DFT results

r2SCAN+rVV10 gives In7IrAs8S32 (I-4) a volume of 25.1 A^3/atom.